{"compound": "wurtzite gallium nitride", "system": "scandium on the gallium site complexed with zinc on the gallium site (Sc_Ga–Zn_Ga), charge 0, spin 1/2, about Cs symmetry, nucleus: Sc with 4 N at 2.06 Å, part of the defect, 5.05 Å from the atom with the most spin", "method": "DD-PBE0 on HSE06 geometries", "remark": "transition-metal guests' couplings missed their lab check", "a_iso(⁴⁵Sc) [MHz]": 11.5, "b(⁴⁵Sc) (where A_∥ = a + 2b) [MHz]": 2.89}